{"formula": "SrCaN", "sg": "C2/m, #12", "xc": "r2SCAN+rVV10", "minimum Ca–N interatomic distance [angstrom]": 2.41, "minimum Sr–N interatomic distance [angstrom]": 2.59}
{"formula": "Ce2AgO2Se2", "sg": "P-4m2, #115", "xc": "r²SCAN", "minimum Ce–O interatomic distance [angstrom]": 2.33, "minimum Ag–Se interatomic distance [angstrom]": 2.66}
{"formula": "K2BiAlTe4", "sg": "I-42m, #121", "xc": "r2SCAN+rVV10", "minimum Al–Te interatomic distance [angstrom]": 2.66, "minimum Bi–Te interatomic distance [angstrom]": 3.03, "minimum K–Te interatomic distance [angstrom]": 3.54}
{"formula": "GdAu2O4", "sg": "C2/c, #15", "xc": "r²SCAN", "minimum Au–O interatomic distance [angstrom]": 2.01, "minimum Gd–O interatomic distance [angstrom]": 2.41}
{"formula": "LaCoSn5", "sg": "P4/mmm, #123", "xc": "r²SCAN", "minimum Co–Sn interatomic distance [angstrom]": 2.75, "minimum La–Sn interatomic distance [angstrom]": 3.28}
{"formula": "LiEuBS3", "sg": "Pnma, #62", "xc": "r²SCAN", "minimum B–S interatomic distance [angstrom]": 1.83, "minimum Li–S interatomic distance [angstrom]": 2.43, "minimum Eu–S interatomic distance [angstrom]": 2.95}
{"formula": "Ta10Al6B", "sg": "P-31m", "xc": "r²SCAN", "minimum Ta–B interatomic distance [angstrom]": 2.32, "nearest-neighbour spacing d(Ta–Ta) [angstrom]": 2.63, "minimum Ta–Al interatomic distance [angstrom]": 2.71}
{"formula": "K2FeP2O6", "sg": "C2/m, #12", "xc": "r2SCAN+U", "minimum P–O interatomic distance [angstrom]": 1.52, "minimum Fe–O interatomic distance [angstrom]": 2.12, "minimum K–O interatomic distance [angstrom]": 2.78}
{"formula": "Ca2MnIrO6", "sg": "P21/m", "xc": "r2SCAN+U", "minimum Ir–O interatomic distance [angstrom]": 1.92, "minimum Mn–O interatomic distance [angstrom]": 1.95, "minimum Ca–O interatomic distance [angstrom]": 2.29}
{"formula": "Mg6RhAu2", "sg": "P-3m1, #164", "xc": "r²SCAN", "minimum Mg–Rh interatomic distance [angstrom]": 2.57, "minimum Mg–Au interatomic distance [angstrom]": 2.72}
{"formula": "Mg2Au2In", "sg": "P4/mbm, #127", "xc": "r²SCAN", "minimum Mg–Au interatomic distance [angstrom]": 2.77, "minimum Au–In interatomic distance [angstrom]": 2.90}
{"formula": "Sr2IrCu3Ge4", "sg": "P-4m2, #115", "xc": "r²SCAN", "minimum Cu–Ge interatomic distance [angstrom]": 2.48, "minimum Ir–Ge interatomic distance [angstrom]": 2.48, "minimum Sr–Cu interatomic distance [angstrom]": 3.24}